Simulation summary

In3PAsSb (space group No. 44), +1.5% biaxial strain in the (001) plane | PBEsol+D3 | strain energy 2.701 meV/atom | mean in-plane stress σ∥ (positive = tensile) 0.946 GPa
TaCr2V2N5 (space group No. 160), at 4 GPa | MACE-MPA-0 (machine-learned potential) | volume 8.9 Å3/atom
wurtzite ZnO (space group P63mc) | PBE (remark: doubtful) | average high-frequency dielectric constant 4.973; vs lab value: electronic permittivity = 3.73
VSnS4 (space group No. 10), +0.75% biaxial strain in the (100) plane | PBE+D3(BJ) (remark: not the ground state) | average DOS within approximately ±0.4 eV of the Fermi level 0.522 states/eV per atom | highest spin moment of any atom 0.806 μ_B | strain energy 1.090 meV/atom | mean in-plane stress σ∥ (positive = tensile) 1.097 GPa